With HSE06 on r2SCAN geometries, we obtain for an O atom (bonded to 3 In and 1 Zn at 1.94 to 2.61 Å) in amorphous InGaZnO4 of low density (5.53 g/cm³) (defect-free, quenched sample 3) (remark: such values missed their lab check; a learned potential made the glass) a quadrupole coupling C_Q of ¹⁷O of 5.49 MHz.